Computed values

| crystal | symmetry | method | remark | top optical phonon [cm⁻¹] |
|---|---|---|---|---|
| Zr2CrN | R-3m | HSE03 | without LO-TO splitting | 512 |